DFT results

We ran RPBE on S at the Σ13 (431)[-111] STGB in bcc Mo (area per solute atom of 1.01 nm²) (remark: the same calculation in r2SCAN missed its lab check) and found that its minimum segregation energy over all sites, relative to a substitutional site in bulk Mo (negative if bound) is -1.83 eV.